transition state for conversion of WBr4I and HI into WBr3I2 and HBr by homogeneous vapor-phase protonolysis, doublet path; ωB97X-D3(BJ); W-Br distance (breaking bond): 2.65 Å; W-Br Mayer bond order (breaking bond): 0.65; H-I distance (breaking bond): 1.85 Å; H-I Mayer bond order (breaking bond): 0.52; W-I distance (forming bond): 2.85 Å; W-I Mayer bond order (forming bond): 0.65
the product complex of the gas-phase ligand exchange WBr5 + AlI3 → WBr4I + AlBrI2, doublet; ωB97X-D3(BJ); W-Br distance (bond that the reaction breaks): 2.69 Å; W-Br Mayer bond order (bond that the reaction breaks): 0.54; Al-I distance (bond that the reaction breaks): 5.58 Å; Al-I Mayer bond order (bond that the reaction breaks): 0.00; W-I distance (bond that the reaction forms): 2.56 Å; W-I Mayer bond order (bond that the reaction forms): 1.36